Task: estimate the PET-OMAD-S (machine-learned potential) result for AuLi5O2Te (space group P4/mmm).
Answer: c44 10.32 GPa, VRH Poisson's ratio 0.339, vL (polycrystal) 3.791 km s⁻¹, aggregate shear-wave velocity VS 1.872 km s⁻¹ and elastic-constant Debye temperature TD 254.5 K

Q: What does PET-OMAD-S (machine-learned potential) give for NbIrAl2 (space group P4/mmm)?
A: The c44 is 122.0 GPa, the VRH Poisson's ratio is 0.286, the vL (polycrystal) is 5.597 km s⁻¹, the aggregate shear-wave velocity VS is 3.062 km s⁻¹ and the elastic-constant Debye temperature TD is 413.3 K.

Task: estimate the MACE-MPA-0 (machine-learned potential) result for Ge2Ni3Pd3Si (space group P-62m).
Answer: c44 72.99 GPa, VRH Poisson's ratio 0.345, vL (polycrystal) 5.044 km s⁻¹, aggregate shear-wave velocity VS 2.455 km s⁻¹ and elastic-constant Debye temperature TD 346.1 K

Task: estimate the BEEF-vdW result for WAs2 (space group P-6m2).
Answer: c44 50.59 GPa, VRH Poisson's ratio 0.282, vL (polycrystal) 4.276 km s⁻¹, aggregate shear-wave velocity VS 2.356 km s⁻¹ and elastic-constant Debye temperature TD 289.3 K

Task: estimate the PET-OMAD-S (machine-learned potential) result for zinc indium selenide (space group P-42m).
Answer: c44 27.73 GPa, VRH Poisson's ratio 0.283, vL (polycrystal) 3.405 km s⁻¹, aggregate shear-wave velocity VS 1.873 km s⁻¹ and elastic-constant Debye temperature TD 208.3 K

Task: estimate the PET-MAD-S 1.6 (machine-learned potential) result for Al7As3P3Sb (space group R3m).
Answer: c44 35.95 GPa, VRH Poisson's ratio 0.260, Vickers hardness (empirical model) 5.971 GPa, vL (polycrystal) 6.097 km s⁻¹, aggregate shear-wave velocity VS 3.471 km s⁻¹ and elastic-constant Debye temperature TD 405.6 K

Q: What does PET-MAD-S 1.6 (machine-learned potential) give for AlMg2Sn (space group I4/mmm)?
A: The c44 is 19.15 GPa, the VRH Poisson's ratio is 0.295, the vL (polycrystal) is 4.678 km s⁻¹, the aggregate shear-wave velocity VS is 2.524 km s⁻¹ and the elastic-constant Debye temperature TD is 305.4 K.

Q: What does PET-OMAD-S (machine-learned potential) give for BiCdInTe (space group R3m)?
A: The c44 is 12.21 GPa, the VRH Poisson's ratio is 0.318, the vL (polycrystal) is 2.869 km s⁻¹, the aggregate shear-wave velocity VS is 1.482 km s⁻¹ and the elastic-constant Debye temperature TD is 149.4 K.

Task: estimate the Stillinger-Weber (force field) result for ordered ZnS0.4Te0.6 (space group R3m).
Answer: c44 26.65 GPa, VRH Poisson's ratio 0.329, vL (polycrystal) 5.102 km s⁻¹, aggregate shear-wave velocity VS 2.574 km s⁻¹ and elastic-constant Debye temperature TD 293.8 K

Q: What does SevenNet-l3i5 (machine-learned potential) give for AlAsPTl (space group R3m)?
A: The c44 is 22.54 GPa, the VRH Poisson's ratio is 0.282, the vL (polycrystal) is 4.084 km s⁻¹, the aggregate shear-wave velocity VS is 2.249 km s⁻¹ and the elastic-constant Debye temperature TD is 252.0 K.

Q: What does PET-OMAD-S (machine-learned potential) give for C2NbSiTi2 (space group P63mc)?
A: The c44 is 160.8 GPa, the VRH Poisson's ratio is 0.239, the vL (polycrystal) is 7.998 km s⁻¹, the aggregate shear-wave velocity VS is 4.681 km s⁻¹ and the elastic-constant Debye temperature TD is 673.5 K.

Task: estimate the Stillinger-Weber (force field) result for CdHg3S3Se (space group R3m).
Answer: c44 23.21 GPa, VRH Poisson's ratio 0.316, vL (polycrystal) 3.678 km s⁻¹, aggregate shear-wave velocity VS 1.909 km s⁻¹ and elastic-constant Debye temperature TD 215.3 K